gas-phase reaction ZrCl3(NSi2H6) → ZrCl3 + NSi2H6, NSi2H6: disilylamido by CCSD(T)//PBE0-D3(BJ) (remark: not checked against measurements) → bond dissociation enthalpy at 298 K 459.4 kJ/mol
gas-phase reaction Nb(NtBu)(NEtMe)3 → Nb(NtBu)(NEtMe)2 + NEtMe by ωB97M-V//PBE0-D3(BJ) (remark: not checked against measurements) → bond dissociation enthalpy at 298 K 347.4 kJ/mol, Gibbs energy of reaction at 298 K and 1 bar 285 kJ/mol, Gibbs energy of reaction at 500 K and 1 bar 241 kJ/mol, Gibbs energy of reaction at 700 K and 1 bar 197 kJ/mol
gas-phase reaction Mo(CO)5(thf) → Mo(CO)4(thf) + CO, thf: tetrahydrofuran by PBE0-D3(BJ) (remark: this method missed its lab check) → bond dissociation enthalpy at 298 K 150.4 kJ/mol, reaction entropy at 298 K and 1 bar 154 J/(mol K)
the gas-phase reaction WCl5(OH) → WCl5 + OH by CCSD(T)//PBE0-D3(BJ) (remark: not checked against measurements; spin-orbit coupling is treated only roughly) → bond dissociation enthalpy at 298 K 276.9 kJ/mol
gas-phase reaction Pt(dmap)2 → Pt(dmap) + dmap, dmap: 1-dimethylamino-2-propoxo by PBE0-D3(BJ) (remark: not checked against measurements) → bond dissociation enthalpy at 298 K 494.3 kJ/mol, reaction entropy at 298 K and 1 bar 257 J/(mol K)
gas-phase reaction Ru(C6H6)(cod) → Ru(C6H6) + cod, cod: 1,5-cyclooctadiene by PBE0-D3(BJ) (remark: not checked against measurements) → bond dissociation enthalpy at 298 K 353.0 kJ/mol, reaction entropy at 298 K and 1 bar 216 J/(mol K)
gas-phase reaction Ru(CO)3(tBu-dad) → Ru(CO)3 + tBu-dad, tBu-dad: 1,4-di-tert-butyl-1,4-diazabutadiene by ωB97M-V//PBE0-D3(BJ) (remark: not checked against measurements; unsure, as CCSD(T) disagrees) → bond dissociation enthalpy at 298 K 237.7 kJ/mol, Gibbs energy of reaction at 298 K and 1 bar 170 kJ/mol, Gibbs energy of reaction at 500 K and 1 bar 124 kJ/mol, Gibbs energy of reaction at 700 K and 1 bar 79 kJ/mol
gas-phase reaction AlBr3(C2H4) → AlBr3 + C2H4 by r2SCAN-D4//PBE0-D3(BJ) (remark: this method missed its lab check) → bond dissociation enthalpy at 298 K 50.8 kJ/mol
gas-phase reaction Sn(NMe2)3(OH) → Sn(NMe2)3 + OH by r2SCAN-D4//PBE0-D3(BJ) (remark: not checked against measurements) → bond dissociation enthalpy at 298 K 322.1 kJ/mol
gas-phase reaction VOI3 → VOI2 + I by r2SCAN-D4//PBE0-D3(BJ) → bond dissociation enthalpy at 298 K 221.5 kJ/mol
gas-phase reaction Ta(SiH3)F4 → Ta(SiH3)F3 + F by ωB97M(2)//PBE0-D3(BJ) → bond dissociation enthalpy at 298 K 578.9 kJ/mol
the gas-phase reaction Hf(iPr)4 → Hf(iPr)3 + iPr by PBE0-D3(BJ) (remark: not checked against measurements) → bond dissociation enthalpy at 298 K 291.7 kJ/mol, reaction entropy at 298 K and 1 bar 209 J/(mol K)
gas-phase reaction Si(NMe2)2(OH)2 → Si(NMe2)2(OH) + OH by r2SCAN-D4//PBE0-D3(BJ) (remark: not checked against measurements) → bond dissociation enthalpy at 298 K 535.0 kJ/mol
gas-phase reaction GeH2(C2H4) → GeH2 + C2H4 by ωB97M-V//PBE0-D3(BJ) (remark: not checked against measurements) → bond dissociation enthalpy at 298 K 66.7 kJ/mol, Gibbs energy of reaction at 298 K and 1 bar 24 kJ/mol, Gibbs energy of reaction at 500 K and 1 bar -4 kJ/mol, Gibbs energy of reaction at 700 K and 1 bar -32 kJ/mol
gas-phase reaction PdF2 → PdF + F by CCSD(T)//PBE0-D3(BJ) (remark: not checked against measurements; spin-orbit coupling is treated only roughly; a ground state's spin is unsure) → bond dissociation enthalpy at 298 K 289.0 kJ/mol
the gas-phase reaction In(hmds)3 → In(hmds)2 + hmds, hmds: bis(trimethylsilyl)amido by ωB97M(2)//PBE0-D3(BJ) (remark: not checked against measurements) → bond dissociation enthalpy at 298 K 352.7 kJ/mol